Calculated properties

When CoPtCu$_2$ (#47) is calculated with EAM (force field) (remark: without LO-TO splitting), the highest zone-center phonon frequency is 282 cm-1.
We ran PBEsol on elpasolite Na$_2$LiAlH$_6$ (remark: without LO-TO splitting) and found that its highest zone-center phonon frequency is 1647 cm-1.